Simulation summary

[HSE06 ΔSCF on HSE06+D3(BJ) geometries] non-crystalline SiO₂ on top of a single MoS₂ monolayer, Mo atom (bonded to 5 S at 2.35 to 2.39 Å; 4.1 Å from the defect's centre; 3.0 Å into the monolayer MoS2 from the other interface) at an S vacancy with added 2 F (charge -1; spin moment 1 μB; 0.7 Å into the monolayer MoS2 from the interface) in a stack (remark: atoms' shifts narrowly missed their lab check; one small model of the interface; the mean of any spin-split line; includes a wider rearrangement of the stack; atoms move off their sites): core-level Mo 3d binding-energy shift (relative to the mean line inside the monolayer MoS2 without the defect) = -0.75 eV
[PBEsol ΔSCF on r2SCAN geometries] 2H-MoS2 (P63/mmc), Cl on S's site next to a vacancy of Mo, 2H polytype, at the measured lattice, charge -3, atom: Mo with 5 S at 2.34 to 2.40 Å and 1 Cl at 2.45 Å, 2.5 Å from the defect (remark: such values missed their lab check, which had only other elements): core-level Mo 3d binding-energy shift (relative to the perfect crystal) = -1.19 eV